Calculated properties

DFT-r2SCAN run on amorphous In-Ga-Zn oxide (In:Ga:Zn = 1:2:1), In atom (neighbours O at 2.06, 2.07, 2.17 and 2.29 Å; H at 1.77 Å; nearest metal Ga at 3.07 Å; 1.77 Å from the defect) at an O vacancy holding two H (charge 0; as two H on metals; the missing O was bonded to 3 In; nearest metals In at 2.1 Å, In at 2.1 Å, In at 2.1 Å, Ga at 3.2 Å and Zn at 3.7 Å) (remark: not checked against measurements; a learned potential made the glass; with the core hole its sign may differ) finished: initial-state In 1s binding energy relative to the average for indium in the defect-free film = 0.28 eV, initial-state In 1s core-level binding energy shift relative to the same atom in the defect-free structure = 0.35 eV
r²SCAN+rVV10 run on (2×1)-reconstructed Si(100) carrying one H on every dimer atom, etch step (*Si)2(*SiH)SiF + HF(g) + H2O(g) → (*Si)2SiF2 + *SiH2 + H2O(g) (HF breaking the Si-Si dimer bond, with H2O as the proton's relay), simulation cell with a 1.18 nm² cross-section parallel to the surface (remark: this method missed its lab check on barriers) finished: intrinsic activation energy (relative to the adsorbed reactant) = 1.01 eV, relative energy of the transition state, with the separated reactants as zero = 0.17 eV, reverse activation energy from the adsorbed products = 2.00 eV